Calculated properties

compound & case & functional & remark & result \\
\hline
amorphous Ga2O3 & Ga atom (bonded to 4 O; 3.90 Å from the defect) at an O vacancy holding one H (charge -1; as H on metal; the missing O was bonded to 3 Ga; nearest metals Ga at 1.6 Å, Ga at 1.6 Å, Ga at 2.1 Å, Ga at 3.3 Å and Ga at 3.4 Å) & DFT (r2SCAN) & not checked against measurements; a learned potential made the glass; metals trap two of the electrons, and in HSE06 such forms are almost never as stable as charge +1; without the cell's charged background, about 0.2 eV higher per unit of positive charge; with the core hole its sign may differ & initial-state chemical shift of the Ga 1s binding energy from its mean in the defect-free film 0.30 eV; change in the atom's initial-state Ga 1s binding energy on introducing the defect -0.16 eV \\
CF2/Si(100)-(2×1)-F (one F bonded to each dimer atom) & coverage 0.85 per nm², intact & r2SCAN+rVV10 & at best metastable, as a reacted form is lower in r2SCAN+rVV10 & net Bader charge of the adsorbate 0.04 e; adsorption-induced vacuum level shift -0.36 eV \\